compound, symmetry, functional, enthalpy of formation [eV per atom]
As4Ge3, Fd-3m, HSE06, 0.3